Computed values

r2SCAN predicts that Lu_Y in AuYGe in Cmc2_1 (1 of 8 replaced) has an a of 4.420 Å, a lattice constant b of 7.653 Å, a c lattice constant of 7.379 Å, an avg. dopant–NN distance (14 neighbors) of 3.215 Å and a change in average atomic volume of -0.616 %.
PBEsol gives Li6SbAsO8 in P2 an a of 5.006 Å, a lattice constant b of 5.949 Å and a c lattice constant of 5.082 Å.